Relaxed structures from a DFT study of the reaction N-H* + Sn(NMe2)4 → N-Sn(NMe2)3* + HNMe2 (first ligand exchange) on TiN(111), with a full layer of NH in the places of the next N

They can include metastable forms and reference structures, such as a clean host or a free molecule. Learned potentials proposed many of the starting structures, and made any amorphous part.

A slab (C8H36N52O12SnTi48), relaxed in r2SCAN+rVV10 with the first 48 atoms held:
157
Lattice="10.3475 0 0 -5.1737 8.9612 0 0 0 30" pbc="T T F"
O 1.725 0 6
O 6.898 0 6
O -0.862 1.494 6
O 4.311 1.494 6
O 1.725 2.987 6
O 6.898 2.987 6
O -0.862 4.481 6
O 4.311 4.481 6
O -3.449 5.974 6
O 1.725 5.974 6
O -0.862 7.468 6
O 4.312 7.468 6
Ti 3.449 0 6.95
Ti 8.623 0 6.95
Ti 0.862 1.494 6.95
Ti 6.036 1.494 6.95
Ti -1.725 2.987 6.95
Ti 3.449 2.987 6.95
Ti 0.862 4.481 6.95
Ti 6.036 4.481 6.95
Ti -1.725 5.974 6.95
Ti 3.449 5.974 6.95
Ti -4.311 7.468 6.95
Ti 0.862 7.468 6.95
N 0 0 8.169
N 5.174 0 8.169
N 2.587 1.494 8.169
N 7.761 1.494 8.169
N 0 2.987 8.169
N 5.174 2.987 8.169
N -2.587 4.481 8.169
N 2.587 4.481 8.169
N 0 5.974 8.169
N 5.174 5.974 8.169
N -2.587 7.468 8.169
N 2.587 7.468 8.169
Ti 1.725 0 9.389
Ti 6.898 0 9.389
Ti -0.862 1.494 9.389
Ti 4.311 1.494 9.389
Ti 1.725 2.987 9.389
Ti 6.898 2.987 9.389
Ti -0.862 4.481 9.389
Ti 4.311 4.481 9.389
Ti -3.449 5.974 9.389
Ti 1.725 5.974 9.389
Ti -0.862 7.468 9.389
Ti 4.312 7.468 9.389
N 3.449 0.001 10.61
N 8.624 0 10.611
N 0.862 1.495 10.611
N 6.037 1.493 10.61
N -1.725 2.987 10.611
N 3.449 2.988 10.61
N 0.862 4.481 10.611
N 6.036 4.48 10.61
N -1.725 5.974 10.611
N 3.45 5.975 10.61
N -4.311 7.469 10.61
N 0.863 7.467 10.611
Ti 2.587 1.494 11.833
Ti 7.757 1.495 11.837
Ti 0.002 2.991 11.838
Ti 5.177 2.985 11.832
Ti -2.586 4.48 11.834
Ti 2.584 4.481 11.833
Ti -0.003 5.975 11.834
Ti 5.175 5.977 11.832
Ti -2.584 7.471 11.831
Ti 2.587 7.469 11.835
Ti -5.172 8.959 11.836
Ti 0.001 8.959 11.832
N -0.863 1.494 13.049
N 4.312 1.493 13.048
N 4.312 4.481 13.043
N -3.449 5.974 13.048
N -0.862 7.468 13.049
N 6.895 0.001 13.053
N 1.724 2.99 13.054
N 6.897 2.986 13.056
N -0.86 4.481 13.055
N 1.724 5.973 13.051
N 4.313 7.466 13.053
N -3.45 8.959 13.052
Ti 8.626 0 14.28
Ti 0.865 1.497 14.283
Ti 6.032 1.494 14.297
Ti 3.441 2.993 14.277
Ti 8.62 2.988 14.286
Ti 0.867 4.486 14.3
Ti 6.033 4.47 14.282
Ti -1.723 5.972 14.275
Ti 3.46 5.979 14.283
Ti -4.31 7.464 14.294
Ti 0.864 7.472 14.28
Ti -1.728 8.96 14.277
N -0.001 0.006 15.351
N 5.169 0.001 15.364
N 2.588 1.493 15.354
N 7.766 1.49 15.354
N -0.004 2.984 15.357
N 5.164 2.989 15.351
N 2.594 4.483 15.352
N 7.757 4.482 15.356
N 0 5.978 15.364
N 5.174 5.968 15.351
N -2.586 7.463 15.36
N 2.588 7.467 15.355
H -0.016 0.032 16.363
H 2.634 1.498 16.368
H 7.793 1.478 16.367
H -0.013 2.955 16.37
H 5.015 2.973 16.356
H -2.599 4.538 16.369
H 2.676 4.613 16.357
H 5.285 5.861 16.357
H -0.022 6.015 16.377
H 2.574 7.433 16.369
H -2.54 7.467 16.373
H -0.032 8.935 16.378
H 6.196 1.413 17.84
H 6.65 3.111 17.813
H 0.802 4.399 17.768
H -4.214 7.75 17.807
H 4.438 7.299 17.902
H 2.033 3.168 18.026
H 1.27 6.726 18.322
C 6.183 2.34 18.429
H -2.501 6.185 18.374
C 5.391 7.237 18.432
C 1.571 4.053 18.471
N 5.792 5.846 18.594
N 4.806 2.691 18.737
N 2.556 5.106 18.657
H 4.082 0.725 18.871
C -3.199 5.755 19.108
C 1.934 6.338 19.108
H 6.803 2.169 19.326
H 7.442 4.715 19.266
H 2.68 7.106 19.321
H 1.063 3.761 19.406
Sn 4.387 4.589 19.367
H 5.315 7.789 19.383
C 4.153 1.632 19.489
H 3.137 1.919 19.771
H 1.321 6.208 20.016
H -3.051 6.3 20.055
H 4.693 1.357 20.41
N 4.323 4.738 21.419
H 2.226 4.648 21.482
H 6.407 4.577 21.644
C 3.091 4.331 22.068
C 5.487 4.261 22.141
H 3.017 3.241 22.223
H 5.518 3.162 22.245
H 3.011 4.802 23.057
H 5.503 4.679 23.157

A slab (C8H36N52O12SnTi48), relaxed in r2SCAN+rVV10 with the first 48 atoms held:
157
Lattice="10.3475 0 0 -5.1737 8.9612 0 0 0 30" pbc="T T F"
O 1.725 0 6
O 6.898 0 6
O -0.862 1.494 6
O 4.311 1.494 6
O 1.725 2.987 6
O 6.898 2.987 6
O -0.862 4.481 6
O 4.311 4.481 6
O -3.449 5.974 6
O 1.725 5.974 6
O -0.862 7.468 6
O 4.312 7.468 6
Ti 3.449 0 6.95
Ti 8.623 0 6.95
Ti 0.862 1.494 6.95
Ti 6.036 1.494 6.95
Ti -1.725 2.987 6.95
Ti 3.449 2.987 6.95
Ti 0.862 4.481 6.95
Ti 6.036 4.481 6.95
Ti -1.725 5.974 6.95
Ti 3.449 5.974 6.95
Ti -4.311 7.468 6.95
Ti 0.862 7.468 6.95
N 0 0 8.169
N 5.174 0 8.169
N 2.587 1.494 8.169
N 7.761 1.494 8.169
N 0 2.987 8.169
N 5.174 2.987 8.169
N -2.587 4.481 8.169
N 2.587 4.481 8.169
N 0 5.974 8.169
N 5.174 5.974 8.169
N -2.587 7.468 8.169
N 2.587 7.468 8.169
Ti 1.725 0 9.389
Ti 6.898 0 9.389
Ti -0.862 1.494 9.389
Ti 4.311 1.494 9.389
Ti 1.725 2.987 9.389
Ti 6.898 2.987 9.389
Ti -0.862 4.481 9.389
Ti 4.311 4.481 9.389
Ti -3.449 5.974 9.389
Ti 1.725 5.974 9.389
Ti -0.862 7.468 9.389
Ti 4.312 7.468 9.389
N 3.449 0 10.611
N 8.623 0 10.61
N 0.863 1.494 10.61
N 6.036 1.494 10.611
N -1.724 2.988 10.611
N 3.45 2.987 10.609
N 0.862 4.482 10.611
N 6.037 4.48 10.611
N -1.725 5.974 10.613
N 3.45 5.974 10.611
N -4.311 7.467 10.61
N 0.862 7.468 10.61
Ti 0.003 0 11.832
Ti 2.589 1.494 11.833
Ti 7.76 1.497 11.833
Ti -0.001 2.991 11.833
Ti 5.173 2.989 11.834
Ti 2.587 4.479 11.834
Ti 7.761 4.476 11.837
Ti 0.005 5.976 11.836
Ti 5.178 5.975 11.834
Ti -2.591 7.472 11.836
Ti 2.584 7.466 11.833
Ti -0.002 8.959 11.834
N -0.864 1.497 13.047
N 4.311 1.492 13.05
N 1.723 2.988 13.048
N 4.313 4.481 13.049
N 4.315 7.467 13.047
N 1.721 8.957 13.048
N 6.9 2.988 13.057
N -0.863 4.474 13.053
N 1.722 5.975 13.056
N 6.893 5.977 13.053
N -0.858 7.471 13.053
N -3.448 8.959 13.056
Ti 3.45 0.004 14.292
Ti 0.866 1.493 14.27
Ti 6.038 1.497 14.275
Ti 3.45 2.988 14.272
Ti 8.622 2.981 14.311
Ti 0.862 4.48 14.29
Ti 6.035 4.481 14.291
Ti -1.725 5.976 14.258
Ti 3.445 5.973 14.274
Ti -4.316 7.473 14.31
Ti 0.868 7.47 14.31
Ti 3.45 8.96 14.266
N 10.339 0.003 15.347
N 7.763 1.485 15.348
N 2.591 7.473 15.348
N 5.175 0.004 15.367
N 2.587 1.498 15.357
N 0.002 2.983 15.366
N 5.17 2.987 15.357
N -2.585 4.488 15.353
N 2.589 4.478 15.356
N -0.008 5.973 15.354
N 5.169 5.975 15.365
N -2.582 7.463 15.353
H -0.069 0.163 16.349
H 5.193 0.043 16.381
H 7.68 1.339 16.351
H 2.59 1.541 16.37
H 0.042 2.94 16.38
H 5.139 2.976 16.371
H 2.609 4.446 16.369
H -2.56 4.548 16.365
H -0.063 5.963 16.366
H 5.12 5.964 16.379
H -2.537 7.423 16.365
H 2.757 7.454 16.352
H 6.981 3.113 17.708
H 1.571 5.862 17.762
H 5.869 7.649 17.81
H -3.247 8.897 17.764
H 8.669 2.67 17.915
H 1.11 7.543 17.972
H 3.818 5.135 18.271
H 5.216 1.577 18.436
C 7.692 2.647 18.403
C 1.657 6.721 18.44
C -4.041 8.466 18.387
N 3.064 7.064 18.593
N 0.136 0.527 18.666
N 7.28 1.278 18.663
H 1.474 2.142 18.689
C 3.829 5.915 19.048
C 5.93 1.225 19.197
H 4.872 6.179 19.233
C 0.733 1.664 19.347
H 7.73 3.271 19.313
H -3.567 8.055 19.295
H 1.167 6.453 19.391
Sn 3.473 8.906 19.352
H 5.65 0.207 19.47
H -0.021 2.417 19.592
H 3.423 5.462 19.967
H 5.794 1.857 20.09
H 1.254 1.391 20.28
H 7.782 1.944 21.405
N 3.261 8.91 21.395
H 4.103 7.008 21.683
C 8.334 1.245 22.037
C 4.039 7.976 22.183
H 9.314 1.696 22.269
H 5.067 8.323 22.387
H 7.788 1.157 22.987
H 3.559 7.81 23.158

A slab (C8H36N52O12SnTi48), relaxed in r2SCAN+rVV10 with the first 48 atoms held:
157
Lattice="10.3475 0 0 -5.1737 8.9612 0 0 0 30" pbc="T T F"
O 1.725 0 6
O 6.898 0 6
O -0.862 1.494 6
O 4.311 1.494 6
O 1.725 2.987 6
O 6.898 2.987 6
O -0.862 4.481 6
O 4.311 4.481 6
O -3.449 5.974 6
O 1.725 5.974 6
O -0.862 7.468 6
O 4.312 7.468 6
Ti 3.449 0 6.95
Ti 8.623 0 6.95
Ti 0.862 1.494 6.95
Ti 6.036 1.494 6.95
Ti -1.725 2.987 6.95
Ti 3.449 2.987 6.95
Ti 0.862 4.481 6.95
Ti 6.036 4.481 6.95
Ti -1.725 5.974 6.95
Ti 3.449 5.974 6.95
Ti -4.311 7.468 6.95
Ti 0.862 7.468 6.95
N 0 0 8.169
N 5.174 0 8.169
N 2.587 1.494 8.169
N 7.761 1.494 8.169
N 0 2.987 8.169
N 5.174 2.987 8.169
N -2.587 4.481 8.169
N 2.587 4.481 8.169
N 0 5.974 8.169
N 5.174 5.974 8.169
N -2.587 7.468 8.169
N 2.587 7.468 8.169
Ti 1.725 0 9.389
Ti 6.898 0 9.389
Ti -0.862 1.494 9.389
Ti 4.311 1.494 9.389
Ti 1.725 2.987 9.389
Ti 6.898 2.987 9.389
Ti -0.862 4.481 9.389
Ti 4.311 4.481 9.389
Ti -3.449 5.974 9.389
Ti 1.725 5.974 9.389
Ti -0.862 7.468 9.389
Ti 4.312 7.468 9.389
N 3.449 0 10.61
N 8.623 -0.001 10.611
N 0.863 1.493 10.609
N 6.036 1.494 10.61
N -1.725 2.987 10.609
N 3.45 2.988 10.611
N 0.864 4.481 10.61
N 6.035 4.482 10.612
N -1.725 5.974 10.61
N 3.45 5.975 10.612
N -4.312 7.467 10.612
N 0.863 7.468 10.611
Ti 0.003 0.002 11.835
Ti 5.174 0.002 11.831
Ti 2.585 1.493 11.833
Ti 7.759 1.496 11.829
Ti 0 2.987 11.829
Ti 5.176 2.987 11.835
Ti -2.586 4.48 11.832
Ti 2.589 4.484 11.838
Ti 0 5.976 11.833
Ti 5.172 5.973 11.841
Ti -2.586 7.467 11.835
Ti 2.586 7.467 11.837
N 6.897 0 13.048
N -0.861 1.494 13.047
N 4.313 1.492 13.048
N 1.722 2.984 13.046
N -0.864 4.479 13.047
N 1.724 0 13.055
N 6.897 2.988 13.052
N 4.311 4.486 13.058
N 1.728 5.976 13.057
N 6.897 5.974 13.052
N -0.861 7.468 13.05
N 4.311 7.464 13.056
Ti 3.45 0.001 14.282
Ti 0.865 1.494 14.293
Ti 6.042 1.491 14.285
Ti 3.456 2.989 14.269
Ti 8.622 2.985 14.279
Ti 0.858 4.479 14.272
Ti 6.035 4.484 14.291
Ti -1.727 5.971 14.278
Ti 3.446 5.979 14.318
Ti -4.313 7.477 14.292
Ti 0.862 7.463 14.288
Ti 3.456 8.96 14.271
N 7.765 1.49 15.347
N 2.58 4.469 15.347
N -2.582 7.464 15.348
N -0.001 0.003 15.356
N 5.175 0 15.357
N 2.592 1.499 15.354
N 0 2.988 15.357
N 5.173 2.984 15.356
N -2.585 4.481 15.358
N -0.005 5.971 15.354
N 5.178 5.977 15.369
N 2.585 7.471 15.365
H 5.149 0.002 16.37
H 10.318 0.046 16.375
H 7.803 1.446 16.357
H 2.629 1.551 16.367
H -0.037 2.996 16.37
H 5.179 2.977 16.371
H 2.526 4.383 16.354
H -2.582 4.475 16.373
H 0.001 5.95 16.369
H 5.211 6.028 16.382
H -2.565 7.423 16.359
H 2.55 7.647 16.368
H 2.141 0.017 17.679
H 3.1 5.806 17.661
H 6.157 1.158 17.887
H 4.24 4.507 17.982
H 0.327 7.711 18.025
H 1.009 2.149 18.119
H -3.739 7.485 18.315
H 7.746 1.644 18.477
C 3.635 5.291 18.461
C -3.594 8.549 18.519
N 0.294 0.253 18.643
N 2.16 8.542 18.625
C 6.906 0.971 18.668
C 0.454 1.664 18.936
H 1.368 6.61 18.93
C 1.038 7.647 18.861
H -0.512 2.164 19.026
H 2.902 4.784 19.114
N 4.498 6.215 19.164
H -2.968 8.652 19.424
Sn 3.96 8.148 19.489
H 6.459 1.256 19.635
H 5.916 4.786 19.744
H 0.48 7.89 19.781
H 1.016 1.854 19.866
C 5.291 5.572 20.193
H 5.963 6.291 20.67
H 4.689 5.098 20.985
N 3.889 8.807 21.421
H 0.791 0.117 21.524
H 1.832 8.463 21.626
C 2.735 8.508 22.24
C 5.116 8.885 22.184
H 2.821 7.554 22.786
H 5.332 7.966 22.755
H -0.107 0.749 22.908
H 7.757 0.335 22.99

A slab (C8H36N52O12SnTi48), relaxed in r2SCAN+rVV10 with the first 48 atoms held:
157
Lattice="10.3475 0 0 -5.1737 8.9612 0 0 0 30" pbc="T T F"
O 1.725 0 6
O 6.898 0 6
O -0.862 1.494 6
O 4.312 1.494 6
O 1.725 2.987 6
O 6.898 2.987 6
O -0.862 4.481 6
O 4.312 4.481 6
O -3.449 5.974 6
O 1.725 5.974 6
O -0.862 7.468 6
O 4.312 7.468 6
Ti 3.449 0 6.95
Ti 8.623 0 6.95
Ti 0.862 1.494 6.95
Ti 6.036 1.494 6.95
Ti -1.725 2.987 6.95
Ti 3.449 2.987 6.95
Ti 0.862 4.481 6.95
Ti 6.036 4.481 6.95
Ti -1.725 5.974 6.95
Ti 3.449 5.974 6.95
Ti -4.312 7.468 6.95
Ti 0.862 7.468 6.95
N 0 0 8.17
N 5.174 0 8.17
N 2.587 1.494 8.17
N 7.761 1.494 8.17
N 0 2.987 8.17
N 5.174 2.987 8.17
N -2.587 4.481 8.17
N 2.587 4.481 8.17
N 0 5.974 8.17
N 5.174 5.974 8.17
N -2.587 7.468 8.17
N 2.587 7.468 8.17
Ti 1.725 0 9.389
Ti 6.898 0 9.389
Ti -0.862 1.494 9.389
Ti 4.312 1.494 9.389
Ti 1.725 2.987 9.389
Ti 6.898 2.987 9.389
Ti -0.862 4.481 9.389
Ti 4.312 4.481 9.389
Ti -3.449 5.974 9.389
Ti 1.725 5.974 9.389
Ti -0.862 7.468 9.389
Ti 4.312 7.468 9.389
N 3.449 0.001 10.611
N 8.624 0.001 10.609
N 0.864 1.495 10.611
N 6.037 1.495 10.612
N -1.724 2.988 10.612
N 3.45 2.987 10.612
N 0.862 4.481 10.612
N 6.035 4.48 10.611
N -1.725 5.974 10.61
N 3.449 5.974 10.611
N -4.311 7.468 10.61
N 0.863 7.468 10.609
Ti 0.001 0.002 11.832
Ti 5.176 -0.001 11.832
Ti 2.588 1.493 11.836
Ti 7.762 1.491 11.836
Ti 0.002 2.988 11.838
Ti 5.173 2.989 11.84
Ti -2.587 4.483 11.835
Ti 2.589 4.478 11.838
Ti -0.003 5.976 11.832
Ti 5.175 5.973 11.834
Ti -2.587 7.469 11.831
Ti 2.587 7.475 11.83
N 1.725 0.001 13.048
N 1.723 5.974 13.042
N -0.864 7.467 13.048
N 4.311 7.47 13.048
N 6.9 0.001 13.054
N -0.862 1.491 13.053
N 4.31 1.497 13.055
N 1.726 2.988 13.058
N 6.898 2.986 13.051
N -0.862 4.483 13.054
N 4.311 4.477 13.057
N -3.446 5.973 13.052
Ti 0.863 1.496 14.283
Ti 6.038 1.487 14.285
Ti 3.442 2.996 14.314
Ti 8.621 2.986 14.277
Ti 0.855 4.486 14.292
Ti 6.033 4.479 14.289
Ti -1.722 5.973 14.295
Ti 3.453 5.972 14.272
Ti -4.306 7.471 14.272
Ti 0.868 7.467 14.272
Ti -1.719 8.96 14.276
Ti 3.454 8.959 14.295
N 5.177 5.98 15.346
N 2.588 7.457 15.35
N 2.587 1.487 15.361
N 7.762 1.495 15.358
N -0.003 2.986 15.355
N 5.178 2.985 15.364
N 2.583 4.489 15.356
N 7.756 4.476 15.355
N 0.006 5.975 15.357
N -2.585 7.47 15.355
N -5.169 8.959 15.36
N 0.001 8.956 15.355
H 0.027 0.006 16.374
H 2.591 1.427 16.374
H 7.774 1.527 16.372
H 5.205 2.934 16.377
H 0.008 2.992 16.37
H 7.753 4.437 16.368
H 2.471 4.642 16.358
H 5.186 6.011 16.358
H 0.03 6.109 16.367
H 2.586 7.39 16.361
H -2.618 7.5 16.368
H -0.019 8.912 16.368
H 4.277 4.509 17.666
H 2.321 2.948 17.789
H -2.094 5.997 17.775
H 1.838 8.809 17.804
H -1.559 8.402 18.024
H 3.587 8.654 18.012
H -0.893 4.795 18.228
C 3.868 5.026 18.545
C -1.349 5.739 18.539
H 4.152 6.08 18.468
C 2.647 8.903 18.533
N 2.42 4.892 18.564
N -0.349 6.792 18.618
C 2.01 3.503 18.684
H 7.885 1.002 18.824
H 0.923 3.422 18.762
C -0.953 8.087 18.886
H -0.187 8.846 19.054
H 4.356 4.605 19.44
H -1.885 5.572 19.489
H 2.446 2.996 19.561
Sn 1.385 6.331 19.569
N 2.399 8.083 19.7
H -1.617 8.08 19.766
H 4.446 7.882 20.29
C 3.458 8.179 20.683
H 8.724 0.252 21.04
N 0.965 5.567 21.404
H 2.684 4.369 21.456
H 3.237 7.55 21.549
H -0.72 6.787 21.665
C 1.981 4.849 22.141
C 0.036 6.272 22.262
H 1.526 4.06 22.756
H 2.562 5.493 22.823
H -0.488 5.566 22.921
H 0.524 7.021 22.908

A slab (C6H29N51O12SnTi48), relaxed in r2SCAN+rVV10 with the first 48 atoms held:
147
Lattice="10.3475 0 0 -5.1737 8.9612 0 0 0 30" pbc="T T F"
O 1.725 0 6
O 6.898 0 6
O -0.862 1.494 6
O 4.311 1.494 6
O 1.725 2.987 6
O 6.898 2.987 6
O -0.862 4.481 6
O 4.311 4.481 6
O -3.449 5.974 6
O 1.725 5.974 6
O -0.862 7.468 6
O 4.312 7.468 6
Ti 3.449 0 6.95
Ti 8.623 0 6.95
Ti 0.862 1.494 6.95
Ti 6.036 1.494 6.95
Ti -1.725 2.987 6.95
Ti 3.449 2.987 6.95
Ti 0.862 4.481 6.95
Ti 6.036 4.481 6.95
Ti -1.725 5.974 6.95
Ti 3.449 5.974 6.95
Ti -4.311 7.468 6.95
Ti 0.862 7.468 6.95
N 0 0 8.169
N 5.174 0 8.169
N 2.587 1.494 8.169
N 7.761 1.494 8.169
N 0 2.987 8.169
N 5.174 2.987 8.169
N -2.587 4.481 8.169
N 2.587 4.481 8.169
N 0 5.974 8.169
N 5.174 5.974 8.169
N -2.587 7.468 8.169
N 2.587 7.468 8.169
Ti 1.725 0 9.389
Ti 6.898 0 9.389
Ti -0.862 1.494 9.389
Ti 4.311 1.494 9.389
Ti 1.725 2.987 9.389
Ti 6.898 2.987 9.389
Ti -0.862 4.481 9.389
Ti 4.311 4.481 9.389
Ti -3.449 5.974 9.389
Ti 1.725 5.974 9.389
Ti -0.862 7.468 9.389
Ti 4.312 7.468 9.389
N 3.45 0.001 10.611
N 8.621 -0.001 10.612
N 0.863 1.493 10.61
N 6.035 1.494 10.611
N 3.449 2.989 10.611
N 8.622 2.985 10.609
N 0.863 4.48 10.61
N 6.034 4.482 10.611
N -1.723 5.974 10.609
N 3.45 5.976 10.612
N -4.311 7.468 10.611
N 0.864 7.467 10.611
Ti 10.345 0.002 11.834
Ti 2.588 1.492 11.833
Ti 7.761 1.493 11.834
Ti -0.004 2.985 11.83
Ti 5.172 2.991 11.837
Ti -2.584 4.482 11.826
Ti 2.591 4.488 11.838
Ti 0 5.976 11.832
Ti 5.172 5.972 11.838
Ti -2.583 7.466 11.827
Ti 2.586 7.468 11.84
Ti 0.003 8.959 11.835
N 1.73 0.002 13.047
N 1.723 2.982 13.045
N 6.898 2.99 13.046
N -0.868 4.48 13.045
N -3.447 5.973 13.045
N 4.307 1.494 13.051
N 9.482 1.49 13.056
N 4.308 4.486 13.063
N 1.728 5.979 13.053
N -0.856 7.467 13.054
N 4.308 7.465 13.053
N 1.729 8.958 13.052
Ti 3.456 0 14.297
Ti 8.625 0 14.298
Ti 0.856 1.494 14.3
Ti 6.027 1.486 14.261
Ti 3.449 2.992 14.294
Ti 8.618 2.988 14.284
Ti 0.857 4.483 14.251
Ti 6.035 4.481 14.286
Ti -1.724 5.974 14.283
Ti 3.454 5.978 14.315
Ti -4.305 7.481 14.26
Ti 0.871 7.462 14.296
N 0.016 0.004 15.33
N 5.172 0.004 15.345
N 0.001 2.996 15.348
N 2.569 4.476 15.341
N 2.585 1.498 15.36
N 7.748 1.492 15.357
N 5.178 2.984 15.351
N 7.758 4.48 15.364
N 0.002 5.968 15.351
N 5.185 5.988 15.365
N -2.589 7.466 15.353
N 2.599 7.467 15.423
H 2.386 4.472 16.338
H 5.142 8.833 16.35
H 2.583 1.484 16.375
H 7.597 1.597 16.353
H 5.195 2.928 16.364
H 0.023 3.022 16.362
H -2.586 4.494 16.379
H -0.028 5.912 16.363
H 5.36 6.039 16.363
H -2.612 7.465 16.368
H 0.129 8.895 16.351
H 4.124 4.679 17.233
Sn 2.721 7.537 17.437
H 9.089 1.583 17.568
H -1.002 7.842 17.927
H 5.192 1.241 18.111
N 4.39 8.575 18.128
C 3.755 4.695 18.257
N 1.033 8.346 18.277
C 9.586 1.042 18.374
H 0.282 1.395 18.395
H 6.929 1.354 18.433
H 0.058 6.489 18.375
H 3.301 3.712 18.463
N 2.781 5.751 18.463
C 6.034 0.768 18.649
C -0.14 7.549 18.551
H 4.62 4.784 18.939
H 5.222 6.801 18.898
H -4.101 8.235 19.035
C 5.21 7.873 19.098
H 9.131 1.329 19.336
H -0.453 7.65 19.603
H 5.824 0.876 19.725
C 2.435 5.836 19.872
H 1.784 6.688 20.069
H 4.878 8.019 20.139
H 1.91 4.924 20.191
H 3.326 5.936 20.513

A slab (C6H29N51O12SnTi48), relaxed in r2SCAN+rVV10 with the first 48 atoms held:
147
Lattice="10.3475 0 0 -5.1737 8.9612 0 0 0 30" pbc="T T F"
O 1.725 0 6
O 6.898 0 6
O -0.862 1.494 6
O 4.311 1.494 6
O 1.725 2.987 6
O 6.898 2.987 6
O -0.862 4.481 6
O 4.311 4.481 6
O -3.449 5.974 6
O 1.725 5.974 6
O -0.862 7.468 6
O 4.312 7.468 6
Ti 3.449 0 6.95
Ti 8.623 0 6.95
Ti 0.862 1.494 6.95
Ti 6.036 1.494 6.95
Ti -1.725 2.987 6.95
Ti 3.449 2.987 6.95
Ti 0.862 4.481 6.95
Ti 6.036 4.481 6.95
Ti -1.725 5.974 6.95
Ti 3.449 5.974 6.95
Ti -4.311 7.468 6.95
Ti 0.862 7.468 6.95
N 0 0 8.169
N 5.174 0 8.169
N 2.587 1.494 8.169
N 7.761 1.494 8.169
N 0 2.987 8.169
N 5.174 2.987 8.169
N -2.587 4.481 8.169
N 2.587 4.481 8.169
N 0 5.974 8.169
N 5.174 5.974 8.169
N -2.587 7.468 8.169
N 2.587 7.468 8.169
Ti 1.725 0 9.389
Ti 6.898 0 9.389
Ti -0.862 1.494 9.389
Ti 4.311 1.494 9.389
Ti 1.725 2.987 9.389
Ti 6.898 2.987 9.389
Ti -0.862 4.481 9.389
Ti 4.311 4.481 9.389
Ti -3.449 5.974 9.389
Ti 1.725 5.974 9.389
Ti -0.862 7.468 9.389
Ti 4.312 7.468 9.389
N 3.448 0.001 10.61
N 8.623 0.001 10.611
N 0.864 1.494 10.611
N 6.035 1.495 10.611
N -1.723 2.986 10.611
N 3.45 2.989 10.612
N 0.864 4.48 10.61
N 6.036 4.479 10.612
N -1.726 5.972 10.609
N 3.449 5.975 10.611
N -4.312 7.468 10.61
N 0.861 7.469 10.609
Ti 5.175 0.001 11.832
Ti 10.345 0 11.833
Ti 2.591 1.501 11.838
Ti 7.758 1.495 11.835
Ti 0.005 2.988 11.837
Ti 5.174 2.987 11.84
Ti -2.588 4.481 11.834
Ti 2.585 4.478 11.838
Ti 0.001 5.977 11.826
Ti 5.177 5.972 11.834
Ti -2.587 7.463 11.83
Ti 2.583 7.47 11.827
N -0.859 4.482 13.046
N 1.722 5.976 13.046
N -0.86 7.462 13.045
N 4.31 7.473 13.047
N -3.453 8.957 13.045
N 6.895 0.005 13.054
N -0.86 1.49 13.051
N 4.314 1.499 13.053
N 1.731 2.987 13.064
N 6.893 2.989 13.052
N 4.311 4.476 13.053
N 6.897 5.969 13.057
Ti 8.62 0.006 14.298
Ti 0.867 1.496 14.294
Ti 6.027 1.499 14.295
Ti 3.45 2.993 14.315
Ti 8.621 2.975 14.261
Ti 0.863 4.48 14.286
Ti 6.036 4.483 14.299
Ti -1.721 5.97 14.284
Ti 3.457 5.986 14.26
Ti -4.307 7.463 14.3
Ti 0.862 7.469 14.283
Ti -1.72 8.958 14.251
N 2.591 1.476 15.341
N 7.766 1.494 15.344
N 5.17 5.989 15.331
N -2.579 7.473 15.348
N 0.006 0 15.36
N 5.168 -0.001 15.351
N -0.005 2.989 15.351
N 5.168 2.997 15.423
N 2.593 4.498 15.365
N 7.766 4.469 15.357
N 0 5.972 15.363
N 2.586 7.465 15.353
H 2.681 1.313 16.338
H 7.628 1.576 16.35
H 5.072 5.886 16.349
H -0.061 2.974 16.364
H -2.409 4.389 16.352
H 2.55 4.672 16.365
H 0.009 5.982 16.378
H 2.594 7.445 16.368
H -2.567 7.507 16.361
H -0.043 8.907 16.363
H 5.168 8.952 16.375
H 1.994 2.918 17.241
Sn 5.17 3.135 17.437
H -3.191 5.684 17.54
H 7.332 0.062 17.956
H 8.843 2.134 18.136
N 5.23 5.096 18.136
N 6.728 2.075 18.253
C 2.196 2.602 18.263
H 5.617 0.296 18.357
H 8.059 3.695 18.413
C 6.455 5.838 18.36
H 6.232 6.916 18.386
H 1.572 1.715 18.464
N 3.598 2.287 18.463
C 6.626 0.666 18.552
C 7.999 2.632 18.648
H 1.839 3.391 18.95
H 3.299 4.906 18.952
C 4.23 5.444 19.129
H 4.011 6.52 19.07
H 6.951 5.59 19.313
H 6.845 0.464 19.614
H 8.175 2.524 19.731
C 3.85 2.026 19.87
H 4.914 1.889 20.063
H 3.326 1.113 20.188
H 4.549 5.235 20.164
H 3.492 2.844 20.516
